{"formula": "a-HfO2 with W(110) top and bottom electrodes", "case": "model's only W atom bonded to nine W, one Hf and one O in the electrode in a stack", "xc": "PBEsol on r²SCAN geometries", "remark": "atoms' shifts narrowly missed their lab check; one small model of the interface; the stack has a lower, rebuilt form", "W 4f binding-energy shift in the initial-state approximation with respect to the mean peak position in the electrode interior [eV]": -0.11}